Simulation summary

SrCaTi₂SnO₈ (space group Cm, #8) by Hartree-Fock (remark: doubtful: the cell and its end members may not have kept one structure) → mixing energy relative to Ca₂Ti₂SnO₈ and Sr₂Ti₂SnO₈ in the C2/m structure 7.478 meV/atom